| crystal | symmetry | case | functional | work function Φ [eV] |
|---|---|---|---|---|
| cubic LiTaIrAl | No. 216 | (110) slab, t_film = 19.4 Å | vdW-DF-C09 | 3.45 |
| monoclinic MgIrP | No. 14 | (010) slab, t_film = 7.7 Å | HSE | 4.33 |
| tetragonal BaRhIrSn2 | No. 119 | (100) slab, t_film = 4.4 Å | LDA | 3.98 |
| hexagonal Sc6RuGa2 | No. 189 | (10-10) slab, t_film = 6.6 Å | r2SCAN+SOC | 3.42 |
| RhPt5 | - | (100) film, thickness ≈ 10 Å | GGA-PBEsol | 5.72 |
| BaMg3 | P63/mmc | (0001) surface, 8.1 Å film | SCAN+rVV10 | 2.69 |
| Ca5Mg | P4/mmm | (110) surface, 11.1 Å film | r²SCAN | 2.89 |
| orthorhombic Sc3FeC4 | No. 71 | (100) slab, t_film = 5.0 Å | HISS | 3.71 |